Simulation summary

Formula & Symmetry & Case & experimental value & Theory & Remark & Result \\
\hline
cubic Nb3Sn & - & uniaxial strain ∥ [111]: +2%, transverse dimensions constant & - & r2SCAN meta-GGA & - & electronic DOS in a window of about ±0.2 eV centered on the Fermi energy 1.362 states/eV per atom; energy difference ΔE with respect to the unstrained lattice 4.806 meV atom⁻¹; σ_uniaxial (tensile > 0) 3.752 GPa \\
VIr3 & Pm-3m & +1.5% strain applied along the [001] axis & - & SevenNet-l3i5 (machine-learned potential) & - & energy difference ΔE with respect to the unstrained lattice 2.749 meV atom⁻¹; σ_uniaxial (tensile > 0) 4.205 GPa \\
Li3Ga & Fm-3m & -3.6% (110) biaxial strain & - & r2SCAN meta-GGA & without LO-TO splitting & highest-frequency Γ mode without LO–TO splitting 438 cm^-1 \\
GeSi3 & Pmma & - & - & CAM-B3LYP & - & theoretical bandgap 3.8 eV \\
InSiTe2S & C2 & P = 2 GPa & - & HSE06+D3(BJ) & - & lowest ω_opt(Γ) (< 0 if imaginary) 34.14 cm^-1 \\
YAgSeS & P3m1 & +1% biaxial strain in the (0001) plane, other dimensions held & - & CHGNet 0.3.0 (machine-learned potential) & - & energy difference ΔE with respect to the unstrained lattice 1.565 meV atom⁻¹; mean biaxial stress (tension positive) 0.955 GPa \\
Ti3TaIn2 & P4/mmm & - & - & HSE06 hybrid DFT & doubtful: it includes the strain energy of another functional's geometry & E_f -0.2 eV atom⁻¹ \\
B2 CoSi & - & - & CoSi (FeSi type, P213): density = 6.571 g/cm³ (X-ray) & DFT (PBEsol) & - & lattice constant a 2.753 Å; crystallographic density Dx 6.922 g/cm^3; mean nearest-neighbour distance 2.385 Å; shortest Si–X distance (X in the first shell) 2.385 Å; distance from Si to its farthest first-shell neighbor 2.385 Å \\
kappa-Co3AlC & Pm-3m & - & - & LDA (VWN) & - & electronic DOS in a window of about ±0.2 eV centered on the Fermi energy 0.511 states/eV per atom \\
Li2MgZnAs2 & P-4m2 & - & - & HSE06 hybrid DFT & without LO-TO splitting & highest-frequency Γ mode without LO–TO splitting 408 cm^-1 \\
1T-TiSe2 & P-3m1 & +1.5% shear strain between [1-100] and [0001] & - & HSE06+D3(BJ) & - & electronic DOS in a window of about ±0.2 eV centered on the Fermi energy 0.102 states/eV per atom \\
Ba2O5I & C2 & on the lattice of Sr2O5I & - & DFT (PBEsol) & - & lowest ω_opt(Γ) (< 0 if imaginary) 66.49 cm^-1 \\
SnSi2 & Imma & ε_biax = -2.25% in the (001) plane, all other strains zero & - & rSCAN & - & electronic DOS in a window of about ±0.2 eV centered on the Fermi energy 0.112 states/eV per atom \\
Si5C & P3m1 & -0.8% (0001) biaxial strain & - & DFT (PBEsol) & - & electronic DOS in a window of about ±0.2 eV centered on the Fermi energy 0.152 states/eV per atom; energy difference ΔE with respect to the unstrained lattice 1.172 meV atom⁻¹; mean biaxial stress (tension positive) -1.472 GPa \\
NbNiPt & C2/c & +1.5% (001) biaxial strain & - & DFT (PBEsol) & - & electronic DOS in a window of about ±0.2 eV centered on the Fermi energy 0.703 states/eV per atom; energy difference ΔE with respect to the unstrained lattice 9.182 meV atom⁻¹; mean biaxial stress (tension positive) 6.652 GPa \\
VP & Cmcm & - & - & TM & - & electronic DOS in a window of about ±0.2 eV centered on the Fermi energy 0.618 states/eV per atom; average band velocity magnitude at EF 2.943 10⁵ m/s \\